{"formula": "Q³ α-cristobalite SiO₂(101) surface (4.9 SiOH nm⁻²)", "case": "band of the antisymmetric deformation of CH3 bonded to O (4 modes per cell) at the reacting site after the step O-Hf(OMe)3* + H2O → O-Hf(OH)(OMe)2* + MeOH (earlier: Hf(OMe)4 monomer binds at O-H and loses OMe as MeOH), 1.6 nm² surface cell", "xc": "DFT-PBEsol", "remark": "not checked against measurements; the product may have lower forms; rough, from few k-points", "infrared intensity (per cell, summed over both in-plane directions) [km/mol]": 16}